| Crystal | System | Method | Remark | Integral formation energy per adsorbate at 16.6 nm⁻² coverage, vs. CH4(g), NH3(g) and H2(g) [eV] |
|---|---|---|---|---|
| CN* on Mo(111) | supercell area of 1.2 nm² | RPBE//rev-vdW-DF2 | the surface itself rearranges; at best metastable in rev-vdW-DF2; a forced packing, past saturation; lies above a mixture of thinner and denser layers in rev-vdW-DF2 | 2.89 |